Computed values

Task: estimate the GGA-PBEsol result for ZrTaGe2Si2 (C2/m).
Answer: mean density of states in a window of roughly ±0.2 eV centred on EF 0.507 states/eV per atom, polycrystalline shear modulus in the Voigt-Reuss-Hill approximation 89.48 GPa, aggregate Young's modulus Y (VRH) 220.4 GPa, orientationally averaged unscreened plasma frequency 5.124 eV, bulk resistivity × MFP, directional mean 11.79 10⁻¹⁶ Ω m² and Hill-averaged Poisson ratio 0.232

Q: What does GGA-PBEsol give for Mn3FeAl4 (P4/mmm) (+1.5% biaxial strain in the (110) plane)?
A: The mean density of states in a window of roughly ±0.2 eV centred on EF is 0.768 states/eV per atom, the spin polarization near the Fermi level is -33.47 %, the largest local spin magnetic moment μ_spin is 2.087 μ_B and the total energy per atom referenced to zero strain is 4.993 meV per atom.

Task: estimate the WC result for TaAl5 (P4/mmm).
Answer: mean density of states in a window of roughly ±0.2 eV centred on EF 0.577 states/eV per atom

Q: What does HSE12s+SOC give for W2Ru2CN (Imm2) (on the lattice of Ti2Ru2CN)?
A: The mean density of states in a window of roughly ±0.2 eV centred on EF is 0.477 states/eV per atom.

Q: What does LDA+SOC give for CuZn2Ge (P63/mmc) (in the IrZn2Ge lattice)?
A: The mean density of states in a window of roughly ±0.2 eV centred on EF is 0.312 states/eV per atom.

Task: estimate the HSE result for Au4AgSn3 (Pmm2) (uniaxial ε_[001] = +2%, ε⊥ = 0).
Answer: mean density of states in a window of roughly ±0.2 eV centred on EF 0.342 states/eV per atom, total energy per atom referenced to zero strain 2.901 meV per atom and σ (uniaxial, tension positive) 1.953 GPa

Q: What does r²SCAN give for NiCu2 (P-3m1) (uniaxial ε_[11-20] = +2.25%, ε⊥ = 0)?
A: The mean density of states in a window of roughly ±0.2 eV centred on EF is 0.583 states/eV per atom, the average Fermi velocity is 4.886 10⁵ m/s, the total energy per atom referenced to zero strain is 5.277 meV per atom and the σ (uniaxial, tension positive) is 6.395 GPa.

Q: What does optB86b-vdW give for CuAg2In (I4/mmm)?
A: The mean density of states in a window of roughly ±0.2 eV centred on EF is 0.305 states/eV per atom and the average Fermi velocity is 11.60 10⁵ m/s.

Task: estimate the HSE result for HfAs (P4/nmm).
Answer: mean density of states in a window of roughly ±0.2 eV centred on EF 0.406 states/eV per atom and average Fermi velocity 7.217 10⁵ m/s

Q: What does optB86b-vdW give for BaMn2Sn2 (I4/mmm) (applied [100]–[001] shear of +0.75%)?
A: The mean density of states in a window of roughly ±0.2 eV centred on EF is 0.395 states/eV per atom and the largest local spin magnetic moment μ_spin is 3.694 μ_B.

Q: What does DFT-LDA give for HfAgGe (P-6m2)?
A: The mean density of states in a window of roughly ±0.2 eV centred on EF is 0.585 states/eV per atom.

Q: What does MVS give for AuPt2Sn (P4/mmm)?
A: The mean density of states in a window of roughly ±0.2 eV centred on EF is 0.368 states/eV per atom and the average Fermi velocity is 7.200 10⁵ m/s.

Task: estimate the DFT-LDA result for Nb2PtAu (Cmmm).
Answer: mean density of states in a window of roughly ±0.2 eV centred on EF 0.663 states/eV per atom and average Fermi velocity 5.003 10⁵ m/s

Task: estimate the TASK result for MnPd2PtO6 (Cmmm).
Answer: mean density of states in a window of roughly ±0.2 eV centred on EF 0.298 states/eV per atom, spin polarization near the Fermi level 8.42 % and largest local spin magnetic moment μ_spin 4.456 μ_B

Task: estimate the r²SCAN result for Ti2AlC MAX phase.
Answer: mean density of states in a window of roughly ±0.2 eV centred on EF 0.323 states/eV per atom

Q: What does PBEsol+U give for ErTeF (P4/nmm)?
A: The mean density of states in a window of roughly ±0.2 eV centred on EF is 1.554 states/eV per atom, the spin polarization near the Fermi level is -71.28 % and the largest local spin magnetic moment μ_spin is 2.298 μ_B.